{"compound": "a-Si₃N₄ with 4.3 NH₂/nm² and 4.3 NH/nm²", "system": "reaction N-H* + Ti(NMe2)4 → N-Ti(NMe2)3* + HNMe2 (Ti(NMe2)4 = tetrakis(dimethylamido)titanium) at a full inhibitor layer of acetic acid (bound by AcOH + NH2* → C2H3O2* + NH3; 4.3 per nm²), 1.16 nm² cell", "method": "r2SCAN+rVV10", "remark": "one patch of a glass that a learned potential made; the slab has a lower form", "Bader net atomic charge of the reacting H at the saddle point [e]": 0.50, "Bader net atomic charge of the reacting Ti at the saddle point [e]": 2.11}
{"compound": "H-covered 4H-SiC(000-1) with bilayer steps", "system": "reaction SiH2(g) + H* → SiH3* (insertion in a surface bond) at a surface Si atom at a step's edge, 2.62 nm² cell", "method": "r2SCAN+rVV10", "Bader net atomic charge on the reacting H atom, transition state [e]": -0.69}
{"compound": "non-crystalline Al₂O₃ with 7.2 surface OH groups per square nanometer", "system": "reaction [C2H2N3]H* + MoCl5 → [C2H2N3]MoCl4* + HCl at a full inhibitor layer of 1,2,4-triazole (bound by triazole + OH* → C2H2N3* + H2O; 2.7 per nm²), 1.11 nm² cell", "method": "r2SCAN+rVV10", "remark": "one patch of a glass that a learned potential made; the slab has a lower form", "Bader net atomic charge of the reacting H at the saddle point [e]": 0.47, "Bader net atomic charge of the reacting N at the saddle point [e]": -0.87, "Bader net atomic charge of the reacting Mo at the saddle point [e]": 2.11, "Bader net atomic charge of the reacting Cl at the saddle point [e]": -0.46}
{"compound": "TiN(111), with a full layer of O in the places of the next N, and H on one O in three", "system": "reaction O-H* + HfCp2Cl2 → O-Hf(C5H5)2Cl* + HCl (HfCp2Cl2 = dichlorobis(cyclopentadienyl)hafnium), 0.93 nm² cell", "method": "r2SCAN+rVV10", "Bader net atomic charge of the reacting H at the saddle point [e]": 0.60, "Bader net atomic charge of the reacting Hf at the saddle point [e]": 2.30, "Bader net atomic charge of the reacting Cl at the saddle point [e]": -0.70}
{"compound": "non-crystalline TiO₂ with 4.1 surface OH groups per square nanometer", "system": "reaction O-H* + hexyne → O-(hexyne·H)* (hexyne = 3-hexyne), 1.46 nm² cell", "method": "r2SCAN+rVV10", "remark": "one patch of a glass that a learned potential made; the saddle may be that of another motion", "Bader net atomic charge of the reacting H at the saddle point [e]": 0.30}
{"compound": "non-crystalline SiO₂ with 4.1 surface OH groups per square nanometer", "system": "reaction O-H* + benzaldehyde → O-(benzaldehyde·H)*, 1.45 nm² cell", "method": "r2SCAN+rVV10", "remark": "one patch of a glass that a learned potential made; the slab has a lower form", "Bader net atomic charge of the reacting H at the saddle point [e]": 0.64, "Bader net atomic charge of the reacting C at the saddle point [e]": 0.79}
{"compound": "amorphous HfO2 with 6.7 OH per nm²", "system": "reaction C2H5* → C2H4 + H* at a full inhibitor layer of iodoethane (bound by EtI → C2H5* + I*; 1.7 per nm²), 1.19 nm² cell", "method": "r2SCAN+rVV10", "remark": "one patch of a glass that a learned potential made", "Bader net atomic charge of the reacting H at the saddle point [e]": 0.41}
{"compound": "amorphous Ta2O5 with 4.7 OH per nm²", "system": "reaction O-H* + MoO2Br2 → O-MoOBr2(OH)*, 1.27 nm² cell", "method": "r2SCAN+rVV10", "remark": "one patch of a glass that a learned potential made; other bonds change too; the slab has a lower form", "Bader net atomic charge of the reacting H at the saddle point [e]": 0.63, "Bader net atomic charge of the reacting Mo at the saddle point [e]": 2.54}
{"compound": "(3 NH₂ + 1 NH₃) per 4 top Al atoms on AlN(0001)", "system": "reaction N-H* + MoO2Br2 → N-MoOBr2(OH)*, 1.00 nm² cell", "method": "r2SCAN+rVV10", "remark": "other bonds change too; the polar slab has an unscreened field", "Bader net atomic charge of the reacting H at the saddle point [e]": 0.58, "Bader net atomic charge of the reacting Mo at the saddle point [e]": 2.39, "Bader net atomic charge of the reacting O at the saddle point [e]": -1.10}
{"compound": "hydroxylated monoclinic ZrO₂ (-111) surface with a bridging OH density of 4.5 nm⁻²", "system": "reaction [C4H8O]H* + MoO2Cl2 → [C4H8O]MoOCl2(OH)* at a full inhibitor layer of butanal (bound by butanal + H* → C4H9O*; 3.0 per nm²), less one molecule per cell,, 1.33 nm² cell", "method": "r2SCAN+rVV10", "Bader net atomic charge of the reacting H at the saddle point [e]": 0.63, "Bader net atomic charge of the reacting Mo at the saddle point [e]": 2.60}